Simulation summary

We ran r²SCAN with half a core hole on an O atom (neighbours In at 2.07 Å (which has 5 O), In at 2.07 Å (5 O), In at 2.09 Å (6 O)) in amorphous oxide of In and Ga in the atomic ratio 2:1 (defect-free, quenched sample 6, 1 eV broadening, energy scale calibrated to ZnO's measured peak) (remark: not checked against measurements; a learned potential made the glass) and found that its X-ray absorption cross-section σ at O K-edge peak 1 of 4 is 1.04 Mb, its cross section at the 2nd of 4 maxima in the O K-edge NEXAFS is 0.97 Mb, its O K-edge XANES peak cross-section (peak 3 of 4) is 0.50 Mb and its oxygen K-edge X-ray absorption cross section at peak 4 of 4 is 0.45 Mb.
We ran r²SCAN with a full core hole on an O atom (neighbours Ga at 1.82 Å (which has 4 O), Zn at 1.90 Å (4 O), Zn at 1.94 Å (4 O)) in InGaZnO4 quenched into the amorphous state at 3 K ps⁻¹ (defect-free, quenched sample 7, 1 eV broadening, energy scale calibrated to ZnO's measured peak) (remark: not checked against measurements; a learned potential made the glass) and found that its X-ray absorption cross-section σ at O K-edge peak 1 of 2 is 1.16 Mb and its cross section at the 2nd of 2 maxima in the O K-edge NEXAFS is 0.55 Mb.
We ran LAK with a full core hole on r²SCAN geometries on an O atom (of a hydroxyl; neighbours Ga at 1.91 Å (which has 4 O), In at 2.25 Å (5 O), Zn at 2.45 Å (5 O); H at 0.982 Å; 0.98 Å from the defect) at interstitial H (charge +1; as a hydroxyl; nearest metals Ga at 2.5 Å, In at 2.7 Å, In at 2.9 Å, Zn at 3.1 Å and Ga at 3.1 Å) in a-InGaZnO (In:Ga:Zn = 2:3:1) (1 eV broadening, energy scale calibrated to ZnO's measured peak) (remark: not checked against measurements; a learned potential made the glass) and found that its O K-edge XAS cross section at the maximum of the sole peak is 1.49 Mb.
When an O atom (neighbours Ga at 1.88 Å (which has 4 O), In at 2.13 Å (6 O), In at 2.26 Å (6 O)) in a-InGaZnO (In:Ga:Zn = 3:2:1) (defect-free, quenched sample 5, 1 eV broadening, energy scale calibrated to ZnO's measured peak) is calculated with LAK with a full core hole on r²SCAN geometries (remark: not checked against measurements; a learned potential made the glass), the O K-edge XAS cross section at the maximum of the sole peak is 1.22 Mb.
When an O atom (neighbours In at 2.03 Å (which has 4 O), In at 2.05 Å (4 O), In at 2.17 Å (6 O); 2.59 Å from the defect) at an O vacancy (charge +2; the missing O was bonded to 4 In; nearest metals In at 2.4 Å, In at 2.5 Å, In at 2.5 Å, In at 2.7 Å and Zn at 3.5 Å) in amorphous In-Zn oxide (In:Zn = 2:1) (1 eV broadening, energy scale calibrated to ZnO's measured peak) is calculated with r²SCAN with half a core hole (remark: not checked against measurements; a learned potential made the glass), the X-ray absorption cross-section σ at O K-edge peak 1 of 3 is 1.05 Mb, the cross section at the 2nd of 3 maxima in the O K-edge NEXAFS is 0.66 Mb and the O K-edge XANES peak cross-section (peak 3 of 3) is 0.45 Mb.
When an O atom (neighbours In at 2.09 Å (which has 5 O), In at 2.15 Å (5 O), In at 2.19 Å (5 O), In at 2.31 Å (6 O)) in amorphous In2O3 (defect-free, quenched sample 7, 1 eV broadening, energy scale calibrated to ZnO's measured peak) is calculated with LAK with a full core hole on r²SCAN geometries (remark: not checked against measurements; a learned potential made the glass), the X-ray absorption cross-section σ at O K-edge peak 1 of 2 is 1.07 Mb and the cross section at the 2nd of 2 maxima in the O K-edge NEXAFS is 0.79 Mb.
When an O atom (neighbours Zn at 1.95 Å (which has 4 O), Zn at 2.03 Å (4 O), Zn at 2.06 Å (4 O), In at 2.18 Å (6 O)) in amorphous oxide of In and Zn in the atomic ratio 1:2 (defect-free, quenched sample 6, 1 eV broadening, energy scale calibrated to ZnO's measured peak) is calculated with r²SCAN with a full core hole (remark: not checked against measurements; a learned potential made the glass), the X-ray absorption cross-section σ at O K-edge peak 1 of 3 is 1.20 Mb, the cross section at the 2nd of 3 maxima in the O K-edge NEXAFS is 0.86 Mb and the O K-edge XANES peak cross-section (peak 3 of 3) is 0.37 Mb.
When an O atom (neighbours Ga at 2.00 Å (which has 5 O), Zn at 2.01 Å (4 O), In at 2.06 Å (4 O), Zn at 2.06 Å (4 O); 1.72 Å from the defect) at an O vacancy (charge +2; the missing O was bonded to 2 In and 2 Zn; nearest metals Zn at 2.2 Å, In at 2.2 Å, Zn at 2.6 Å, In at 2.6 Å and Ga at 3.3 Å) in a-InGaZnO (In:Ga:Zn = 5:1:6) (1 eV broadening, energy scale calibrated to ZnO's measured peak) is calculated with r²SCAN with half a core hole (remark: not checked against measurements; a learned potential made the glass), the X-ray absorption cross-section σ at O K-edge peak 1 of 2 is 1.36 Mb and the cross section at the 2nd of 2 maxima in the O K-edge NEXAFS is 0.52 Mb.
When an O atom (neighbours Ga at 1.90 Å (which has 3 O), In at 2.10 Å (6 O), In at 2.17 Å (6 O); 2.13 Å from the defect) at an O vacancy (charge 0; the missing O was bonded to 1 In and 2 Ga; nearest metals Ga at 1.5 Å, Ga at 1.7 Å, In at 2.3 Å, In at 3.5 Å and In at 3.6 Å) in amorphous In-Ga oxide (In:Ga = 1:1) (1 eV broadening, energy scale calibrated to ZnO's measured peak) is calculated with r²SCAN with a full core hole (remark: not checked against measurements; a learned potential made the glass), the X-ray absorption cross-section σ at O K-edge peak 1 of 4 is 0.78 Mb, the cross section at the 2nd of 4 maxima in the O K-edge NEXAFS is 0.73 Mb, the O K-edge XANES peak cross-section (peak 3 of 4) is 0.81 Mb and the oxygen K-edge X-ray absorption cross section at peak 4 of 4 is 0.34 Mb.
When an O atom (neighbours Ga at 1.85 Å (which has 4 O), Zn at 1.90 Å (4 O), Ga at 1.93 Å (3 O); 3.07 Å from the defect) at an O vacancy (charge 0; the missing O was bonded to 1 Ga and 2 Zn; nearest metals Zn at 1.6 Å, Ga at 1.6 Å, Zn at 2.1 Å, Zn at 3.3 Å and Ga at 3.3 Å) in a-InGaZnO (In:Ga:Zn = 1:1:2) (1 eV broadening, energy scale calibrated to ZnO's measured peak) is calculated with r²SCAN with a full core hole (remark: not checked against measurements; a learned potential made the glass; includes a lasting rearrangement of the glass), the X-ray absorption cross-section σ at O K-edge peak 1 of 2 is 1.14 Mb and the cross section at the 2nd of 2 maxima in the O K-edge NEXAFS is 0.86 Mb.
We ran LAK with a full core hole on r²SCAN geometries on an O atom (neighbours Ga at 1.88 Å (which has 4 O), Ga at 1.88 Å (5 O), Ga at 2.05 Å (6 O)) in amorphous oxide of Ga and Zn in the atomic ratio 5:1 (defect-free, quenched sample 2, rearranged to a lower form, 1 eV broadening, energy scale calibrated to ZnO's measured peak) (remark: not checked against measurements; a learned potential made the glass) and found that its X-ray absorption cross-section σ at O K-edge peak 1 of 3 is 1.15 Mb, its cross section at the 2nd of 3 maxima in the O K-edge NEXAFS is 0.88 Mb and its O K-edge XANES peak cross-section (peak 3 of 3) is 0.34 Mb.
We ran r²SCAN with half a core hole on an O atom (neighbours Ga at 1.85 Å (which has 4 O), Ga at 1.87 Å (4 O), In at 2.28 Å (6 O); 2.49 Å from the defect) at an O vacancy (charge 0; the missing O was bonded to 2 Ga and 1 Zn; nearest metals Ga at 1.6 Å, Zn at 1.7 Å, Ga at 2.2 Å, Ga at 2.6 Å and In at 3.3 Å) in a-InGaZnO (In:Ga:Zn = 1:4:1) (1 eV broadening, energy scale calibrated to ZnO's measured peak) (remark: not checked against measurements; a learned potential made the glass) and found that its X-ray absorption cross-section σ at O K-edge peak 1 of 4 is 1.34 Mb, its cross section at the 2nd of 4 maxima in the O K-edge NEXAFS is 0.85 Mb, its O K-edge XANES peak cross-section (peak 3 of 4) is 0.75 Mb and its oxygen K-edge X-ray absorption cross section at peak 4 of 4 is 0.63 Mb.
When an O atom (neighbours Zn at 1.95 Å (which has 4 O), Zn at 2.03 Å (4 O), Zn at 2.16 Å (4 O), In at 2.25 Å (6 O)) in amorphous In-Zn oxide (In:Zn = 1:5) (defect-free, quenched sample 3, 1 eV broadening, energy scale calibrated to ZnO's measured peak) is calculated with LAK with a full core hole on r²SCAN geometries (remark: not checked against measurements; a learned potential made the glass), the X-ray absorption cross-section σ at O K-edge peak 1 of 3 is 1.09 Mb, the cross section at the 2nd of 3 maxima in the O K-edge NEXAFS is 0.91 Mb and the O K-edge XANES peak cross-section (peak 3 of 3) is 0.40 Mb.
We ran LAK with a full core hole on r²SCAN geometries on an O atom (neighbours Ga at 1.96 Å (which has 4 O), Ga at 1.97 Å (4 O), In at 2.18 Å (5 O), In at 2.38 Å (6 O); 2.25 Å from the defect) at an O vacancy (charge +2; the missing O was bonded to 1 In and 2 Ga; nearest metals Ga at 2.1 Å, In at 2.3 Å, Ga at 3.1 Å, Ga at 3.5 Å and In at 3.6 Å) in amorphous oxide of In and Ga in the atomic ratio 1:5 (1 eV broadening, energy scale calibrated to ZnO's measured peak) (remark: not checked against measurements; a learned potential made the glass) and found that its X-ray absorption cross-section σ at O K-edge peak 1 of 4 is 1.92 Mb, its cross section at the 2nd of 4 maxima in the O K-edge NEXAFS is 0.66 Mb, its O K-edge XANES peak cross-section (peak 3 of 4) is 0.52 Mb and its oxygen K-edge X-ray absorption cross section at peak 4 of 4 is 0.43 Mb.
When an O atom (neighbours Zn at 1.92 Å (which has 4 O), Ga at 1.94 Å (5 O), Zn at 1.96 Å (4 O), Zn at 2.09 Å (4 O)) in a-InGaZnO (In:Ga:Zn = 1:3:6) (defect-free, quenched sample 7, 1 eV broadening, energy scale calibrated to ZnO's measured peak) is calculated with r²SCAN with half a core hole (remark: not checked against measurements; a learned potential made the glass), the X-ray absorption cross-section σ at O K-edge peak 1 of 4 is 0.96 Mb, the cross section at the 2nd of 4 maxima in the O K-edge NEXAFS is 0.80 Mb, the O K-edge XANES peak cross-section (peak 3 of 4) is 0.95 Mb and the oxygen K-edge X-ray absorption cross section at peak 4 of 4 is 0.67 Mb.
We ran r²SCAN with half a core hole on an O atom (of a hydroxyl; neighbours Ga at 1.94 Å (which has 4 O), Zn at 2.11 Å (4 O), Zn at 2.14 Å (4 O); H at 0.974 Å; 0.97 Å from the defect) at interstitial H (charge +1; as a hydroxyl; nearest metals Ga at 2.4 Å, Zn at 2.5 Å, Zn at 2.6 Å, Ga at 2.8 Å and Ga at 3.1 Å) in amorphous oxide of Ga and Zn in the atomic ratio 2:1 (1 eV broadening, energy scale calibrated to ZnO's measured peak) (remark: not checked against measurements; a learned potential made the glass) and found that its O K-edge XAS cross section at the maximum of the sole peak is 2.00 Mb.